Computed values

r²SCAN+rVV10 gives the reaction Si3H8 → Si2H5* + SiH3* on clean p(2×2)-reconstructed Si(100) surface with asymmetric dimers (1.18 nm² periodic slab model) a Si-Si distance at the transition state (a bond that the reaction forms, shortest of 3) of 2.31 Å, a Si-Si distance at the transition state (a bond that the reaction forms, longest of 3) of 2.60 Å, a d_TS(Si–H) of the bond formed in the reaction of 1.66 Å, a Si-Si separation in the transition state, bond broken in the reaction of 2.95 Å, a TS imaginary frequency (lower bound) of 130 cm⁻¹ and a zero-point correction to the activation energy measured from the separated reactants of -0.01 eV.
r²SCAN+rVV10 gives the reaction SiCl3CH3(g) → SiCl2CH3* + Cl* (dissociative adsorption) at two neighbouring atoms of a step's edge (bare Si and bare Si) on otherwise H-terminated 4H-SiC(0001̄) with bilayer steps (2.62 nm² simulation cell) a d(Si–Si) at the TS (bond formed) of 3.73 Å, a transition-state interatomic distance of the Cl–Si bond made in the reaction of 2.80 Å, a TS bond length of the Si–Cl bond that is cleaved of 2.09 Å and a lower limit of the transition-state imaginary frequency of 42 cm⁻¹.